Relaxed structures from a DFT study of these cases:
- C on O's site with added H near the interface of amorphous SiO2 on amorphous InGaZnO4
- C on O's site near the interface of amorphous SiO2 on amorphous InGaZnO4

They can include metastable forms and reference structures, such as a clean host or a free molecule. Learned potentials proposed many of the starting structures, and made any amorphous part.

A periodic cell (CGa20HIn20O149Si35Zn20, charge +3), relaxed in r2SCAN:
246
Lattice="11 0 0 0 11 0 0 0 26.3236" pbc="T T T"
O 7.577 9.915 0.125
Si 9.257 10.072 0.073
O 1.621 7.827 0.179
O 9.614 0.597 0.32
O 6.794 1.982 0.298
Zn 0.349 6.295 0.344
Zn 8.878 2.266 0.582
O 4.534 3.59 0.603
O 2.097 10.561 0.613
Ga 6.368 0.244 0.671
In 4.977 5.775 0.712
O 2.039 2.661 0.796
O 10.069 9.126 1.143
O 6.007 7.64 1.356
Ga 0.891 9.18 1.374
In 1.925 1.023 2.133
O 9.058 3.258 2.231
Zn 2.938 3.814 2.205
C 0.009 6.701 2.252
In 7.878 6.834 2.268
O 6.334 10.776 2.434
Zn 5.264 9.066 2.622
O 4.351 5.282 2.674
O 1.179 4.545 2.774
O 0.787 7.591 2.751
Ga 10.685 3.455 3.036
O 10.048 6.322 3.005
O 1.057 10.166 2.991
O 6.077 2.642 3.07
O 3.824 10.37 3.156
O 0.404 1.791 3.299
O 3.232 2.167 3.411
Zn 7.957 2.287 3.487
Ga 5.685 4.303 3.661
O 8.216 8.316 3.712
Zn 7.621 10.123 3.845
In 5.139 0.946 3.908
O 7.107 5.513 3.861
Zn 4.117 6.673 4.077
O 8.709 0.643 4.235
Ga 2.413 9.91 4.218
O 5.368 8.019 4.316
In 10.74 0.415 4.703
Zn 0.991 5.148 4.663
In 10.092 7.835 4.663
O 10.278 4.062 4.779
O 2.691 6.014 5.059
Ga 2.717 2.085 5.229
Zn 7.004 7.298 5.188
O 6.284 10.685 5.217
O 1.933 0.384 5.365
O 7.38 2.807 5.438
O 4.912 4.399 5.356
O 2.901 8.791 5.527
In 8.366 4.668 5.594
O 10.833 9.507 5.562
O 4.438 1.748 5.859
O 8.753 6.705 5.88
O 1.935 3.553 6.048
O 0.378 6.658 5.959
Zn 5.141 9.255 5.999
In 8.038 0.982 6.397
Ga 3.419 4.813 6.433
Ga 2.109 7.344 6.41
O 10.235 1.473 6.461
Ga 5.779 3.196 6.586
Zn 10.911 3.279 6.607
O 6.316 7.853 7.039
O 8.425 10.184 7.306
In 2.139 10.288 7.294
O 6.836 4.572 7.358
O 9.581 4.555 7.401
O 3.404 6.352 7.487
Ga 10.143 6.399 7.452
Zn 10.287 9.478 7.498
O 6.236 1.58 7.614
O 4.284 10.034 7.595
Ga 4.548 0.852 7.739
O 4.05 3.722 7.889
O 1.566 8.366 7.892
O 2.751 1.221 8.001
Ga 7.681 8.668 8.027
Zn 5.264 6.813 8.324
O 9.371 7.878 8.268
Zn 10.357 1.307 8.549
O 8.55 2.042 8.52
O 0.442 10.706 8.478
Ga 2.44 2.906 8.588
Ga 8.027 3.881 8.622
O 0.535 5.898 8.659
O 0.578 3.062 8.752
In 2.206 6.968 9.411
Ga 6.822 1.428 9.456
O 4.189 7.774 9.638
O 6.931 9.138 9.649
O 4.979 0.716 9.717
Ga 10.765 4.548 9.655
O 6.63 3.269 9.882
Zn 4.88 4.149 9.87
O 8.93 4.918 9.894
In 4.846 9.649 10.01
Zn 0.888 9.794 10.21
O 3.172 3.012 10.303
O 6.151 6.079 10.3
O 3.438 5.558 10.543
O 10.24 10.614 10.803
O 2.82 10.178 10.886
O 7.558 0.706 10.958
O 1.267 8.056 11.01
Ga 7.841 5.88 11.117
In 8.371 9.716 11.069
In 3.166 1.169 11.193
O 0.493 5.001 11.303
Ga 4.713 6.746 11.335
O 9.692 2.628 11.422
Zn 2.32 4.293 11.536
O 8.853 7.347 11.63
Ga 10.542 1.065 11.943
In 7.651 2.67 11.88
O 1.258 1.741 12.022
O 4.8 8.56 12.06
O 5.586 2.535 12.337
In 0.069 6.959 12.317
O 7.501 4.706 12.514
Zn 10.462 3.953 12.627
In 2.686 8.985 12.814
O 7.58 9.529 12.97
O 4.522 5.792 13.065
O 3.54 1.163 13.245
O 2.147 6.934 13.335
O 9.867 0.124 13.427
O 2.413 4.249 13.467
Si 5.079 1.599 13.605
O 10.158 5.597 13.649
Zn 8.45 7.865 13.575
O 10.34 8.457 13.626
Ga 5.743 9.247 13.596
O 5.892 0.19 13.668
O 1.303 10.211 13.732
Zn 7.858 0.242 13.949
In 5.928 4.313 13.921
Si 3.071 5.703 13.897
O 8.158 2.172 14.03
In 1.842 2.183 14.079
O 10.781 2.762 14.119
Si 10.775 9.934 14.134
O 6.551 7.74 14.393
O 4.038 9.251 14.53
O 5.152 2.618 14.824
Si 9.409 2.627 14.992
Si 9.707 5.538 15.211
O 8.597 6.729 15.425
O 9.042 4.107 15.546
O 3.373 5.734 15.48
O 6.328 5.334 15.59
Si 6.938 6.783 15.657
O 10.31 10.056 15.696
O 2.018 2.149 16.049
O 10.992 5.772 16.138
Si 3.994 9.768 16.095
O 9.701 1.603 16.201
O 5.337 10.655 16.251
O 7.848 10.855 16.381
O 2.689 10.628 16.462
Si 9.464 0.062 16.636
O 4.333 3.806 17.048
Si 3.533 5.186 17.013
O 6.578 7.498 17.05
O 4.145 8.555 17.134
Si 6.469 0.25 17.215
Si 2.414 1.085 17.166
O 6.273 1.845 17.379
O 2.035 5.016 17.625
Si 0.524 5.585 17.644
Si 4.924 2.596 17.915
Si 5.189 7.576 17.889
O 3.752 1.481 18.011
O 4.391 6.183 17.965
O 1.222 0.955 18.248
O 9.851 10.82 18.171
O 0.518 7.064 18.307
O 10.527 4.627 18.501
O 6.454 10.567 18.681
Si 10.848 0.767 19.044
O 10.015 2.138 19.258
O 5.673 8.133 19.341
O 5.334 3.178 19.381
O 2.554 8.194 19.603
Si 1.114 7.46 19.738
Si 10.269 3.639 19.753
Si 5.843 9.671 19.875
O 4.324 10.061 20.317
O 3.075 4.091 20.365
O 0.168 0.111 20.475
O 0.124 8.467 20.524
Si 4.66 3.945 20.608
O 1.314 6.115 20.62
O 0.579 3.589 20.698
O 9.04 4.14 20.713
O 5.22 5.459 20.816
Si 3.291 8.941 20.844
Si 1.733 4.627 21.044
O 6.727 9.832 21.215
Si 0.558 9.812 21.329
O 4 7.767 21.744
O 2.139 9.701 21.691
O 4.888 3.114 21.981
Si 4.998 6.527 22.002
Si 8.707 4.062 22.286
O 6.445 7.078 22.401
O 7.456 3.113 22.61
O 1.912 4.68 22.668
O 10.79 9.891 22.735
Si 6.7 10.429 22.733
O 6.012 0.893 22.773
Si 6.003 2.481 22.949
O 8.866 8.088 22.873
O 8.468 5.507 22.991
O 10.028 3.535 23.098
O 8.267 10.654 23.147
Si 7.795 6.951 23.235
O 4.385 5.664 23.282
Si 9.392 9.532 23.406
Si 2.921 5.232 23.78
O 5.972 9.465 23.788
H 0.531 5.864 24.273
O 2.23 6.658 24.315
O 5.587 2.855 24.484
Si 10.536 3.728 24.59
O 2.94 9.389 24.811
O 0.731 2.708 24.882
O 0.029 5.363 24.948
O 7.459 7.024 24.853
O 2.898 4.09 24.956
O 9.694 9.409 24.988
O 2.983 1.234 25.121
Si 2.754 7.849 25.307
Si 2.241 2.665 25.506
In 6.098 8.546 25.57
O 9.327 3.73 25.668
Si 3.224 10.726 25.727
O 4.227 7.327 25.812
Si 5.832 3.198 26.035
O 6.583 4.664 26.174
In 8.42 5.609 26.177
O 4.766 10.538 26.296

A periodic cell (CGa20HIn20O149Si35Zn20, charge +3), relaxed in r2SCAN:
246
Lattice="11 0 0 0 11 0 0 0 26.3236" pbc="T T T"
O 9.717 0.494 0.049
Si 9.288 9.976 0.022
O 7.617 9.886 0.064
O 6.892 1.976 0.298
Zn 9.002 2.164 0.474
O 4.572 3.535 0.492
Ga 6.399 0.256 0.634
In 4.908 5.723 0.622
O 2.112 10.701 0.595
O 2.028 2.814 0.869
O 10.088 9.108 1.147
H 0.297 6.299 1.327
O 5.98 7.62 1.313
Ga 0.924 9.284 1.333
In 1.966 1.104 2.14
O 9.11 3.164 2.155
In 7.916 6.832 2.214
Zn 2.856 3.912 2.31
C 0.313 6.794 2.3
O 6.341 10.753 2.39
O 4.322 5.278 2.628
O 1.228 7.617 2.576
Zn 5.248 9.065 2.587
O 1.127 4.614 2.866
O 6.074 2.651 3.044
Ga 10.673 3.472 3.038
O 1.036 10.223 2.967
O 10.312 6.609 3.066
O 3.808 10.395 3.138
O 0.449 1.84 3.336
O 3.247 2.224 3.436
Zn 7.955 2.292 3.436
Ga 5.668 4.315 3.63
O 8.16 8.302 3.707
O 7.095 5.518 3.841
Zn 7.601 10.126 3.825
In 5.134 0.959 3.881
Zn 4.033 6.682 4.012
O 8.707 0.641 4.204
Ga 2.391 9.922 4.192
O 5.299 8.016 4.276
In 10.738 0.44 4.69
Zn 0.906 5.19 4.732
O 10.204 4.079 4.767
In 9.986 7.9 4.762
O 2.652 6.027 5.068
Zn 6.931 7.272 5.137
Ga 2.707 2.1 5.244
O 6.258 10.687 5.185
O 4.892 4.406 5.332
O 1.93 0.397 5.356
O 7.356 2.795 5.412
O 2.869 8.813 5.52
In 8.314 4.673 5.601
O 10.849 9.541 5.574
O 4.435 1.755 5.859
O 8.684 6.713 5.906
O 0.334 6.695 5.991
Zn 5.106 9.262 5.966
O 1.913 3.56 6.072
In 8.027 0.988 6.375
Ga 3.408 4.83 6.421
Ga 2.086 7.365 6.412
O 10.22 1.484 6.452
Ga 5.756 3.184 6.56
Zn 10.883 3.29 6.599
O 6.281 7.859 7.008
O 8.416 10.164 7.233
O 6.82 4.553 7.344
In 2.127 10.3 7.278
O 9.563 4.562 7.398
O 3.381 6.365 7.487
Ga 10.119 6.4 7.486
Zn 10.278 9.5 7.523
O 6.233 1.572 7.608
O 4.272 10.036 7.585
Ga 4.542 0.851 7.733
O 4.04 3.738 7.879
O 1.556 8.382 7.903
O 2.745 1.231 7.988
Ga 7.655 8.67 7.986
Zn 5.228 6.846 8.303
O 9.35 7.896 8.27
Zn 10.356 1.327 8.546
O 8.544 2.043 8.516
O 0.44 10.726 8.481
Ga 2.432 2.915 8.576
Ga 8.016 3.88 8.617
O 0.516 5.903 8.68
O 0.568 3.067 8.757
In 2.194 6.973 9.414
Ga 6.812 1.431 9.45
O 4.177 7.785 9.643
O 6.924 9.164 9.614
O 4.969 0.724 9.715
Ga 10.759 4.54 9.672
O 6.622 3.274 9.875
Zn 4.873 4.163 9.851
O 8.922 4.918 9.891
In 4.839 9.659 10.008
Zn 0.897 9.809 10.213
O 3.166 3.02 10.294
O 6.148 6.091 10.294
O 3.434 5.566 10.543
O 10.242 10.616 10.806
O 2.822 10.193 10.9
O 7.558 0.71 10.95
O 1.267 8.066 11.013
In 8.368 9.714 11.043
Ga 7.836 5.889 11.11
In 3.174 1.187 11.206
O 0.498 5.003 11.312
Ga 4.712 6.753 11.332
O 9.698 2.634 11.419
Zn 2.327 4.295 11.543
O 8.849 7.358 11.62
Ga 10.549 1.07 11.941
In 7.651 2.678 11.868
O 1.264 1.748 12.038
O 4.804 8.567 12.062
O 5.588 2.528 12.332
In 0.072 6.965 12.316
O 7.498 4.713 12.507
Zn 10.468 3.954 12.632
In 2.693 8.993 12.821
O 7.579 9.54 12.947
O 4.53 5.802 13.064
O 3.546 1.175 13.262
O 2.153 6.941 13.337
O 9.876 0.134 13.429
O 2.425 4.255 13.477
Si 5.088 1.608 13.611
O 10.143 5.605 13.636
Zn 8.453 7.88 13.567
O 10.34 8.464 13.622
Ga 5.751 9.258 13.597
O 5.9 0.198 13.689
O 1.309 10.212 13.745
Zn 7.869 0.255 13.919
In 5.94 4.329 13.923
Si 3.081 5.712 13.9
O 8.168 2.184 14.022
In 1.847 2.187 14.105
O 10.791 2.775 14.129
Si 10.778 9.939 14.136
O 6.576 7.77 14.413
O 4.05 9.268 14.536
O 5.171 2.634 14.825
Si 9.415 2.635 14.993
Si 9.717 5.545 15.205
O 8.617 6.74 15.44
O 9.047 4.116 15.546
O 3.392 5.753 15.481
O 6.338 5.357 15.589
Si 6.96 6.8 15.671
O 10.305 10.057 15.695
O 1.979 2.125 16.085
O 0.026 5.767 16.102
Si 4.008 9.771 16.105
O 9.704 1.608 16.199
O 5.344 10.661 16.288
O 7.85 10.864 16.4
O 2.704 10.625 16.485
Si 9.464 0.068 16.636
O 4.345 3.811 17.032
Si 3.558 5.197 17.011
O 6.603 7.503 17.072
O 4.16 8.54 17.123
Si 6.481 0.263 17.242
Si 2.419 1.074 17.2
O 6.278 1.857 17.404
O 2.06 5.023 17.621
Si 0.549 5.591 17.614
Si 4.929 2.619 17.928
Si 5.206 7.582 17.897
O 3.757 1.503 18.028
O 4.414 6.184 17.977
O 9.861 10.822 18.167
O 1.259 0.898 18.317
O 0.536 7.074 18.267
O 10.545 4.639 18.46
O 6.489 10.588 18.717
Si 10.847 0.761 19.055
O 10.051 2.154 19.224
O 5.332 3.235 19.38
O 5.668 8.159 19.35
O 2.542 8.271 19.549
Si 10.296 3.657 19.717
Si 1.137 7.473 19.694
Si 5.845 9.692 19.893
O 4.324 10.117 20.297
O 0.066 0.107 20.515
O 3.1 4.06 20.482
O 0.122 8.453 20.492
Si 4.696 3.967 20.65
O 1.393 6.138 20.57
O 0.598 3.624 20.67
O 9.056 4.146 20.657
Si 3.27 9.006 20.8
O 5.206 5.503 20.851
Si 1.741 4.653 21.075
Si 0.526 9.796 21.307
O 6.697 9.816 21.265
O 3.963 7.834 21.7
O 2.11 9.753 21.653
O 5.031 3.125 21.988
Si 4.944 6.594 22.006
Si 8.727 3.993 22.227
O 6.372 7.172 22.448
O 7.622 2.857 22.495
O 1.845 4.769 22.702
O 10.769 9.763 22.739
O 8.901 7.898 22.836
Si 6.643 10.361 22.802
O 6.007 0.84 22.86
Si 6.125 2.438 22.938
O 8.179 5.363 22.889
O 10.082 3.682 23.064
Si 7.721 6.848 23.226
O 4.282 5.793 23.293
O 8.227 10.468 23.266
Si 9.364 9.356 23.364
Si 2.797 5.428 23.799
O 5.876 9.431 23.855
O 2.13 6.929 24.201
O 5.794 2.927 24.453
Si 10.463 3.986 24.594
O 2.997 9.601 24.763
O 7.484 6.973 24.854
O 0.734 3.057 24.954
O 10.507 5.622 24.98
Zn 0.047 7.415 25.005
O 9.761 9.079 24.972
O 2.933 1.459 25.14
O 2.87 4.389 25.067
Si 2.75 8.063 25.237
Si 2.231 2.915 25.577
O 9.205 3.63 25.575
In 6.117 8.465 25.594
Si 3.236 10.939 25.705
O 4.123 7.41 25.833
Si 5.951 3.21 26.027
In 8.56 5.564 26.19
O 1.439 8.113 26.24
O 6.643 4.695 26.277
O 4.754 10.742 26.288

A periodic cell (CGa20HIn20O149Si35Zn20, charge +3), relaxed in r2SCAN:
246
Lattice="11 0 0 0 11 0 0 0 26.3236" pbc="T T T"
O 4.748 10.655 0.035
Si 9.312 10.07 0.139
O 1.749 7.92 0.235
O 7.626 9.958 0.187
O 6.867 1.957 0.285
Zn 0.41 6.418 0.313
O 4.637 3.492 0.378
Zn 8.905 2.186 0.546
O 9.762 0.543 0.57
In 5.05 5.799 0.616
O 2.057 10.674 0.629
Ga 6.367 0.25 0.714
O 2.148 2.852 0.925
O 10.117 9.03 1.122
O 6.051 7.645 1.346
Ga 0.939 9.213 1.378
In 1.609 1.139 2.054
Zn 3.908 3.168 2.084
H 1.46 4.011 2.099
O 8.816 3.184 2.247
In 7.964 6.796 2.199
C 0.112 6.82 2.254
O 6.326 10.789 2.482
O 4.477 5.182 2.577
Zn 5.271 8.963 2.621
O 0.849 4.49 2.691
O 0.919 7.657 2.792
O 10.148 6.428 3.019
O 0.993 10.24 2.988
O 5.819 2.622 3.053
Ga 10.365 3.423 3.123
O 3.845 10.179 3.196
O 0.239 1.843 3.379
O 3.128 1.953 3.392
Zn 7.746 2.146 3.46
Ga 5.776 4.33 3.733
O 8.175 8.261 3.718
O 7.189 5.487 3.893
Zn 7.569 10.049 3.891
In 5.047 0.79 3.964
Zn 4.063 6.555 3.974
Ga 2.357 9.891 4.184
O 8.623 0.598 4.277
O 5.306 7.896 4.332
In 10.669 0.372 4.736
Zn 0.923 5.098 4.672
In 10.042 7.806 4.703
O 10.192 4.105 4.827
O 2.617 5.975 4.99
Ga 2.65 2.037 5.231
Zn 6.974 7.265 5.175
O 6.223 10.591 5.266
O 1.867 0.35 5.365
O 7.269 2.79 5.38
O 4.877 4.413 5.357
O 2.821 8.789 5.536
O 10.779 9.479 5.595
In 8.292 4.651 5.667
O 4.383 1.727 5.842
O 8.713 6.696 5.942
O 1.871 3.538 5.981
O 0.335 6.617 5.983
Zn 5.042 9.148 5.994
In 7.975 0.967 6.414
Ga 3.355 4.8 6.398
Ga 2.051 7.325 6.389
O 10.17 1.468 6.47
Ga 5.692 3.171 6.597
Zn 10.868 3.258 6.652
O 6.279 7.819 7.051
O 8.387 10.173 7.332
In 2.089 10.251 7.283
O 6.795 4.519 7.365
O 9.537 4.529 7.442
O 3.349 6.339 7.445
Ga 10.095 6.387 7.481
Zn 10.245 9.448 7.538
O 6.179 1.56 7.609
O 4.231 9.989 7.602
Ga 4.504 0.801 7.739
O 3.991 3.707 7.854
O 1.508 8.334 7.893
O 2.71 1.203 7.965
Ga 7.634 8.65 8.037
Zn 5.208 6.797 8.313
O 9.325 7.863 8.313
O 8.495 2.016 8.524
O 0.41 10.692 8.486
Zn 10.297 1.269 8.57
Ga 2.412 2.872 8.599
O 0.548 3.038 8.748
Ga 7.983 3.856 8.652
O 0.493 5.87 8.671
In 2.159 6.949 9.407
Ga 6.766 1.408 9.464
O 4.144 7.748 9.636
O 4.933 0.691 9.71
Ga 10.726 4.52 9.666
O 6.891 9.128 9.664
O 6.583 3.248 9.886
Zn 4.847 4.138 9.901
O 8.892 4.894 9.916
In 4.808 9.623 10.019
Zn 0.856 9.788 10.224
O 3.151 2.988 10.302
O 6.122 6.062 10.305
O 3.406 5.534 10.535
O 10.209 10.624 10.806
O 2.792 10.165 10.903
O 7.516 0.693 10.959
O 1.231 8.044 10.999
Ga 7.81 5.872 11.131
In 8.339 9.714 11.078
In 3.147 1.155 11.218
O 0.468 4.983 11.305
Ga 4.682 6.731 11.332
O 9.665 2.615 11.421
Zn 2.288 4.271 11.539
O 8.826 7.339 11.636
In 7.623 2.643 11.895
Ga 10.525 1.063 11.963
O 1.242 1.743 12.031
O 4.78 8.549 12.058
O 5.55 2.511 12.321
In 0.049 6.954 12.316
O 7.478 4.684 12.518
Zn 10.423 3.951 12.627
In 2.675 8.983 12.834
O 4.509 5.778 13.05
O 7.575 9.532 12.991
O 3.518 1.152 13.267
O 2.137 6.931 13.319
O 9.851 0.12 13.443
O 2.401 4.246 13.471
Si 5.063 1.588 13.604
O 10.142 5.597 13.646
Zn 8.442 7.862 13.578
O 10.332 8.456 13.63
Ga 5.735 9.237 13.594
O 5.88 0.183 13.669
O 1.29 10.212 13.739
In 5.915 4.313 13.931
Si 3.061 5.702 13.888
Zn 7.842 0.233 14.014
O 8.146 2.172 14.044
In 1.825 2.185 14.099
O 10.766 2.762 14.111
Si 10.764 9.932 14.146
O 6.532 7.711 14.366
O 4.035 9.258 14.535
O 5.158 2.609 14.818
Si 9.403 2.635 14.999
Si 9.709 5.55 15.216
O 8.591 6.737 15.42
O 3.382 5.76 15.463
O 9.049 4.116 15.554
O 6.335 5.326 15.597
Si 6.932 6.781 15.647
O 10.311 10.057 15.711
O 2 2.161 16.068
O 0 5.805 16.125
Si 3.997 9.777 16.103
O 9.714 1.614 16.203
O 5.349 10.649 16.263
O 7.855 10.879 16.362
O 2.706 10.655 16.47
Si 9.472 0.076 16.646
O 4.329 3.811 16.992
Si 3.546 5.199 16.994
O 6.573 7.522 17.023
O 4.132 8.553 17.129
Si 6.479 0.263 17.221
Si 2.419 1.105 17.188
O 6.271 1.856 17.376
O 2.051 5.037 17.602
Si 0.546 5.621 17.631
Si 4.931 2.635 17.902
Si 5.191 7.585 17.878
O 3.756 1.522 18.026
O 4.415 6.179 17.951
O 9.843 10.851 18.183
O 1.231 0.945 18.269
O 0.554 7.099 18.291
O 10.561 4.653 18.477
O 6.504 10.577 18.683
Si 10.847 0.795 19.061
O 10.037 2.181 19.253
O 5.364 3.293 19.324
O 5.69 8.142 19.318
O 2.588 8.21 19.601
Si 10.345 3.676 19.746
Si 1.141 7.486 19.732
Si 5.876 9.67 19.865
O 4.361 10.092 20.281
O 3.153 4.199 20.404
O 0.141 0.145 20.499
O 0.155 8.508 20.503
O 0.685 3.584 20.641
Si 4.742 4.053 20.588
O 1.315 6.139 20.608
O 9.172 4.235 20.73
O 5.306 5.563 20.826
Si 3.319 8.986 20.827
Si 1.775 4.67 21.064
O 6.755 9.764 21.211
Si 0.582 9.843 21.326
O 4.033 7.839 21.75
O 2.17 9.77 21.652
O 5.045 3.192 21.919
Si 5.013 6.589 22.038
Si 8.833 4.103 22.298
O 7.642 3.046 22.514
O 6.428 7.158 22.527
O 6.075 0.907 22.598
O 1.908 4.724 22.684
Si 6.759 10.449 22.693
Si 6.161 2.485 22.821
O 10.85 9.884 22.751
O 8.896 8.115 22.909
O 8.413 5.511 22.99
O 8.329 10.686 23.076
O 10.153 3.677 23.151
O 4.34 5.715 23.269
Si 7.826 6.976 23.27
Si 9.436 9.566 23.407
Si 2.85 5.372 23.795
O 6.034 9.595 23.845
O 2.239 6.812 24.316
O 5.79 2.825 24.372
Si 10.518 3.868 24.704
O 2.972 9.519 24.845
O 7.547 7.059 24.902
O 2.876 4.274 25.028
O 9.714 9.538 24.998
O 0.726 2.855 25.075
O 2.976 1.386 25.216
O 10.744 5.439 25.201
Si 2.813 7.959 25.303
Si 2.267 2.842 25.594
O 9.171 3.566 25.59
In 6.183 8.57 25.561
O 4.301 7.407 25.767
Si 3.223 10.855 25.772
Si 6.01 3.181 25.901
O 6.652 4.684 26.122
In 8.574 5.578 26.108

A periodic cell (CGa20HIn20O149Si35Zn20, charge +2, net moment 1 μB), relaxed in r2SCAN:
246
Lattice="11 0 0 0 11 0 0 0 26.3236" pbc="T T T"
O 6.363 4.583 0.042
Si 9.268 9.999 0.045
O 9.721 0.508 0.097
O 4.327 2.975 0.079
O 7.601 9.914 0.067
O 6.86 1.947 0.251
Zn 8.951 2.159 0.483
Ga 6.333 0.25 0.64
In 4.668 5.85 0.565
O 2.124 10.719 0.632
O 2.075 2.883 1.015
O 10.078 9.109 1.147
H 0.219 6.327 1.305
O 5.925 7.701 1.306
Ga 0.92 9.317 1.329
In 1.94 1.139 2.159
O 9.03 3.156 2.18
In 7.776 6.812 2.186
C 0.227 6.821 2.279
O 6.27 10.761 2.397
Zn 2.737 3.97 2.487
O 1.141 7.639 2.572
Zn 5.158 9.055 2.571
O 4.279 5.187 2.651
O 1.001 4.655 2.921
O 6.012 2.621 3.034
O 10.222 6.625 3.038
O 0.991 10.246 2.982
Ga 10.588 3.471 3.061
O 3.76 10.394 3.177
O 0.399 1.856 3.356
Zn 7.883 2.26 3.435
O 3.192 2.223 3.529
Ga 5.625 4.285 3.639
O 8.076 8.28 3.696
Zn 7.529 10.106 3.798
In 5.077 0.951 3.906
O 7.037 5.502 3.878
Zn 3.972 6.654 3.96
O 8.649 0.614 4.195
Ga 2.333 9.923 4.21
O 5.221 8.005 4.299
In 10.684 0.433 4.676
In 9.908 7.901 4.733
O 10.137 4.072 4.803
Zn 0.799 5.241 4.754
O 2.599 6.001 5.076
Zn 6.869 7.259 5.13
O 6.224 10.68 5.205
Ga 2.657 2.071 5.311
O 1.861 0.381 5.401
O 7.295 2.782 5.424
O 4.846 4.362 5.352
O 2.807 8.819 5.547
In 8.245 4.673 5.612
O 10.765 9.533 5.564
O 4.385 1.711 5.916
O 8.639 6.716 5.919
O 0.281 6.722 5.996
Zn 5.06 9.242 5.966
O 1.881 3.512 6.199
In 7.957 0.954 6.349
O 10.148 1.468 6.447
Ga 3.372 4.818 6.421
Ga 2.049 7.353 6.418
Ga 5.71 3.173 6.591
Zn 10.812 3.276 6.601
O 6.246 7.846 7.019
O 8.362 10.173 7.285
In 2.094 10.28 7.298
O 6.773 4.556 7.364
O 9.511 4.565 7.412
O 3.346 6.347 7.492
Ga 10.069 6.402 7.483
Zn 10.223 9.497 7.502
O 6.207 1.557 7.628
O 4.25 10.014 7.612
Ga 4.512 0.834 7.75
O 4.028 3.722 7.887
O 1.527 8.364 7.923
Ga 7.615 8.654 7.997
O 2.713 1.19 8.061
Zn 5.207 6.803 8.296
O 9.314 7.893 8.289
Zn 10.305 1.314 8.529
O 8.511 2.052 8.543
Ga 2.375 2.914 8.521
O 0.386 10.71 8.474
Ga 7.982 3.883 8.625
O 0.482 5.891 8.669
O 0.513 3.045 8.763
In 2.17 6.944 9.412
Ga 6.796 1.429 9.456
O 4.156 7.756 9.637
O 6.893 9.146 9.633
O 4.95 0.714 9.736
Ga 10.726 4.529 9.664
Zn 4.824 4.124 9.839
O 6.588 3.273 9.885
O 8.896 4.908 9.908
In 4.806 9.641 9.975
Zn 0.854 9.777 10.182
O 3.103 3.013 10.263
O 6.149 6.1 10.302
O 3.422 5.544 10.543
O 10.222 10.594 10.827
O 2.784 10.17 10.867
O 7.544 0.714 10.96
O 1.241 8.051 11.003
In 8.339 9.718 11.04
In 3.118 1.168 11.142
Ga 7.824 5.889 11.121
O 0.473 5.001 11.304
Ga 4.702 6.744 11.315
O 9.686 2.63 11.431
Zn 2.295 4.276 11.528
O 8.85 7.347 11.636
Ga 10.526 1.059 11.941
In 7.646 2.685 11.862
O 1.237 1.738 12.032
O 4.786 8.564 12.043
O 5.585 2.554 12.323
In 0.051 6.963 12.312
O 7.506 4.713 12.523
Zn 10.462 3.955 12.635
In 2.676 8.99 12.784
O 4.52 5.794 13.047
O 7.577 9.541 12.956
O 3.53 1.17 13.199
O 2.142 6.939 13.307
O 9.868 0.136 13.448
O 2.413 4.249 13.465
O 5.886 0.197 13.646
Si 5.066 1.6 13.567
Zn 8.451 7.886 13.567
O 10.342 8.467 13.639
Ga 5.739 9.253 13.564
O 10.187 5.602 13.671
O 1.31 10.217 13.73
Zn 7.854 0.257 13.942
In 5.915 4.307 13.901
Si 3.067 5.712 13.87
O 8.16 2.189 14.033
In 1.843 2.169 14.087
O 10.788 2.78 14.131
Si 10.783 9.944 14.138
O 6.55 7.748 14.374
O 4.037 9.275 14.502
O 5.13 2.605 14.797
Si 9.412 2.647 14.993
Si 9.721 5.552 15.226
O 8.603 6.742 15.415
O 3.369 5.785 15.451
O 9.048 4.124 15.556
O 6.334 5.337 15.562
Si 6.943 6.785 15.631
O 10.351 10.078 15.709
O 1.947 2.107 16.072
Si 4.009 9.768 16.071
O 9.713 1.634 16.21
O 10.986 5.792 16.179
O 5.363 10.634 16.247
O 7.874 10.876 16.327
O 2.723 10.634 16.474
Si 9.485 0.089 16.623
O 4.346 3.815 16.926
Si 3.558 5.197 16.962
O 6.591 7.495 17.028
O 4.146 8.527 17.075
Si 6.501 0.267 17.177
Si 2.421 1.077 17.194
O 6.283 1.858 17.321
O 2.077 4.974 17.588
Si 0.576 5.563 17.659
Si 4.945 2.646 17.842
O 4.409 6.178 17.937
Si 5.196 7.58 17.855
O 3.768 1.539 17.994
O 9.841 10.854 18.165
O 1.276 0.869 18.325
O 0.626 7.028 18.347
O 10.616 4.596 18.532
O 6.554 10.599 18.648
Si 10.868 0.725 19.081
O 5.395 3.337 19.239
O 10.127 2.134 19.341
O 5.679 8.182 19.285
O 2.635 8.288 19.555
Si 10.421 3.637 19.817
Si 1.291 7.403 19.753
Si 5.899 9.709 19.823
O 4.392 10.187 20.224
O 0.065 10.974 20.494
O 3.254 3.878 20.629
Si 4.855 4.019 20.582
O 1.674 6.059 20.564
O 0.265 8.318 20.611
O 0.75 3.592 20.727
O 5.162 5.611 20.732
O 9.242 4.18 20.797
Si 3.36 9.077 20.778
Si 1.921 4.581 21.161
O 6.777 9.788 21.172
Si 0.604 9.728 21.341
O 2.194 9.813 21.626
O 4.108 7.961 21.691
O 5.511 3.252 21.826
Si 5.028 6.663 21.947
O 6.513 7.127 22.337
Si 8.958 3.981 22.377
O 7.987 2.716 22.602
O 6.148 0.852 22.708
Si 6.744 10.353 22.704
Si 6.415 2.427 22.847
O 2.003 4.769 22.778
O 10.864 9.694 22.78
O 8.981 7.832 22.909
O 8.226 5.283 23.012
O 8.329 10.447 23.148
O 10.327 3.808 23.218
O 4.374 5.898 23.244
Si 7.771 6.796 23.254
Si 9.429 9.321 23.366
Si 2.907 5.563 23.831
O 5.977 9.442 23.763
O 2.16 7.042 24.119
O 5.986 2.938 24.315
O 2.876 9.747 24.666
Si 10.669 4.083 24.781
O 7.42 6.931 24.859
O 9.746 9.12 24.992
O 2.826 1.477 25.123
O 1.039 3.351 25.148
Zn 10.998 7.474 25.123
Si 2.723 8.207 25.145
O 3.096 4.676 25.201
O 10.486 5.708 25.161
O 9.326 3.629 25.643
In 6.102 8.52 25.552
Si 3.188 0.003 25.682
O 4.137 7.654 25.701
Si 2.625 3.037 25.774
Si 5.848 3.087 25.902
In 8.384 5.447 26.2
O 1.457 8.182 26.215
O 4.727 10.735 26.217
